[DFT-r2SCAN] InGaZnO4 (amorphous), Ga atom (neighbours O at 1.79, 1.87 and 1.96 Å; nearest metal Zn at 2.92 Å; 3.05 Å from the defect) with the most spin in its sphere at an O vacancy holding one H (charge 0; as H on metal; the missing O was bonded to 3 In and 1 Zn; nearest metals Zn at 1.8 Å, In at 2.2 Å, In at 2.4 Å, In at 2.6 Å and Zn at 3.0 Å) (remark: a learned potential made the glass; it may ionize in a larger cell; this form is never the stable one in HSE06): spin-up minus spin-down s-electron count in the atomic PAW sphere = 0.130 electrons, on-site p spin magnetisation within the PAW radius = 0.108 electrons, d contribution to the atomic spin moment inside the PAW sphere = 0.006 electrons